First-principles data

Q: What does G0W0 with spin-orbit coupling give for Rb₂HgSe₂ (space group Pbam)?
A: The calculated electronic band gap is 3.55 eV.